Computed values

hybrid DFT (HSE06) gives TaNb2MoCo8 [P3m1] (at 2.5 GPa) a N(E) within ~0.4 eV of EF of 0.490 states/eV per atom, a spin polarisation near the Fermi level of -6.81 % and a largest single-site spin moment (m_max) of 2.212 μB.

optB88-vdW predicts that Fe2Y2O5 [#84] has a N(E) within ~0.4 eV of EF of 0.355 states/eV per atom, a spin polarisation near the Fermi level of -97.09 % and a largest single-site spin moment (m_max) of 1.925 μB.

DFT-PBEsol gives Nb4Ta3C2N5 [#160] a N(E) within ~0.4 eV of EF of 0.389 states/eV per atom.

DFT-PBEsol predicts that Al2Rh3IrW2 [#42] has a N(E) within ~0.4 eV of EF of 0.347 states/eV per atom.

r2SCAN+rVV10 gives MnTa2S2Se4 [#156] (spins ferromagnetic) a N(E) within ~0.4 eV of EF of 0.381 states/eV per atom, a spin polarisation near the Fermi level of 4.69 % and a largest single-site spin moment (m_max) of 3.430 μB.

DFT (r2SCAN) predicts that NiPt5 [#123] (spins ferromagnetic) has a N(E) within ~0.4 eV of EF of 1.104 states/eV per atom, a spin polarisation near the Fermi level of -24.14 % and a largest single-site spin moment (m_max) of 1.074 μB.

r2SCAN+rVV10 predicts that Pb4Ni4Y3 [#71] has a N(E) within ~0.4 eV of EF of 0.635 states/eV per atom.

r2SCAN-L gives Mo3TaSe6Te2 [#8] a N(E) within ~0.4 eV of EF of 0.387 states/eV per atom.